Compound, Symmetry, Case, Method, Remark, ¹⁷⁷Hf Fermi contact hyperfine interaction [MHz], ¹⁷⁷Hf anisotropic hyperfine parameter b (A∥ = a + 2b) [MHz]
monoclinic HfO2, P21/c, "C on O's site next to N on O's site, charge 0, spin 1/2, on the O site with 4 Hf at a mean 2.20 Å and the O site with 3 Hf at a mean 2.08 Å, about C1 symmetry, nucleus: Hf with 6 O at 2.02 to 2.36 Å and 1 C at 2.31 Å, 2.31 Å from the atom with the most spin", PBEsol on HSE06 geometries, this charge is never the stable one; the isotropic part lacks core polarization, -19.5, 1.94